Calculated properties

Formula; Symmetry; System; Theory; Remark; Result
SrMgAgSn₂; I4̄m2; -1.5% axial strain in the [001] direction; r²SCAN; -; volume 26 A^3/atom
AlPtS₂; R3̄m; -; GGA-PBEsol; -; "second-order elastic constant C13 65.32 GPa; second-order elastic constant C33 457.4 GPa; second-order elastic constant C44 24.16 GPa; intraband plasma frequency ωp (isotropic average) 3.999 eV; intraband plasma energy for polarisation parallel to the basal plane 4.421 eV; bare c-axis plasma frequency ωp,c 2.979 eV"
ordered Ga₀.₇₅Al₀.₂₅P; Pmm2; -; DFT-LDA; doubtful: it includes the strain energy of another functional's geometry; formation energy per atom -0.5 eV atom⁻¹
Fe₃Ag₃O₄; R3̄m; -; GGA-PBEsol; "not the ground state; without LO-TO splitting"; top zone-centre optical mode 586 1/cm
Cs₂RbRhF₆; R3̄; -; DFT-LDA; -; CBM effective mass 1.68 m0
PdAg; Fd3̄m; -; MACE-MPA-0 (machine-learned potential); -; volume 16 A^3/atom
SrYZn₂Ga₂; P3̄m1; -; SevenNet-l3i5 (machine-learned potential); -; "modulus of rigidity (Hill average) 21.54 GPa; E_VRH 56.39 GPa; second-order elastic constant C11 101.2 GPa; second-order elastic constant C12 42.36 GPa; second-order elastic constant C13 35.53 GPa; second-order elastic constant C33 49.00 GPa"
YGe3; Cmcm; +1% uniaxial strain along [010]; GGA-PBEsol; -; volume 20 A^3/atom